Calculated properties

| crystal | functional | remark | thermochemical threshold at 0 K [eV] |
|---|---|---|---|
| the gas-phase ion-pair formation e⁻ + SiMe(NH2)2 → SiMe(NH2)⁺ + NH2⁻ + e⁻ | CCSD(T)//ωB97X-D3(BJ) | not checked against measurements | 10.01 |